Calculated properties

r²SCAN gives an O atom (bonded to 3 Ga; 2.84 Å from the defect) at an O vacancy (charge 0; the missing O was bonded to 1 In and 2 Ga; nearest metals In at 1.3 Å, Ga at 1.6 Å, In at 3.5 Å, Ga at 3.5 Å and Ga at 3.5 Å) in amorphous In-Ga-O with In:Ga = 1:1 (remark: not checked against measurements; a learned potential made the glass; includes a lasting rearrangement of the glass; with the core hole its sign may differ) an initial-state O 1s binding energy relative to the average for oxygen in the defect-free film of 0.80 eV and an O 1s BE shift (initial state only, same atom, defective minus pristine) of -0.18 eV.
r²SCAN gives an O atom (bonded to 1 Ga and 2 Zn; 3.23 Å from the defect) at an O vacancy holding one H (charge +1; as H on metal; the missing O was bonded to 2 Ga and 1 Zn; nearest metals Ga at 1.8 Å, Ga at 2.7 Å, Zn at 3.0 Å, Zn at 3.5 Å and Ga at 3.6 Å) in amorphous Ga-Zn-O with Ga:Zn = 1:1 (remark: not checked against measurements; a learned potential made the glass; without the cell's charged background, about 0.2 eV higher per unit of positive charge; with the core hole its sign may differ) an initial-state O 1s binding energy relative to the average for oxygen in the defect-free film of -0.18 eV and an O 1s BE shift (initial state only, same atom, defective minus pristine) of 0.11 eV.